Simulation summary

We ran DFT (r2SCAN) on Ca3Pd9B2Bi (P-3m1) and found that its Vzz(B) is -0.06 ×10²¹ V/m², its η of the EFG at B is 0.00, its magnitude of the B quadrupole coupling constant is 0.061 MHz, its maximum boron nuclear quadrupole resonance (NQR) frequency is 0.031 MHz, its Vzz(Bi) is -11.7 ×10²¹ V/m² and its η of the EFG at Bi is 0.00.
We ran DFT (r2SCAN) on Cu3Ga2 (C2/m) and found that its R(450 nm) is 68 %, its R(550 nm) is 70 %, its R(633 nm) is 73 % and its R(650 nm) is 74 %.
When orthorhombic La3 Pd2 Pt1 (Cmmm) is calculated with DFT (r2SCAN), the ε2^inter(3 eV) is 8.9 and the ε2^inter(5 eV) is 11.
When orthorhombic Ba1 Fe1 La2 N4 (Cmcm) is calculated with DFT (r2SCAN), the mean Ba Bader volume is 26.4 Å3, the mean La Bader volume is 19.6 Å3, the mean Fe Bader volume is 9.8 Å3 and the mean N Bader volume is 16.6 Å3.